Computed values

[RPBE-D3//r2SCAN+rVV10] Zr(NMe2)4 adsorbed on hydroxylated rutile SnO2(110), with 4.7 terminal OH and 4.7 bridging OH per nm², adsorbed as the whole molecule, 0.78 per square nanometre (remark: not checked against measurements; the gap nearly closes, so it's sensitive to the cell and method; depends on the slab's thickness; at best metastable, as a reacted form is lower in r2SCAN+rVV10): adsorption energy (negative if bound) = -1.18 eV
[ωB97M-V//r2SCAN+rVV10] atomic O adsorbed on amorphous Ta2O5 with 4.7 OH per nm², coverage 0.79 per nm² (remark: not checked against measurements; one small patch, and a learned potential made the glass; the surface is metastable, as it has a lower form; a bond of the surface opens): adsorption energy (negative if bound) = -2.01 eV, adsorption energy (against half a free O2 molecule) = 0.66 eV